ordered Hf0.75Ti0.25O2 (space group P-4m2); GW (G₀W₀@PBE); calculated minimum direct band gap: 3.912 eV
ordered InSe0.5S0.5, 2D slab, in-plane εxx = εyy = +1.2%; BLYP; calculated minimum direct band gap: 1.000 eV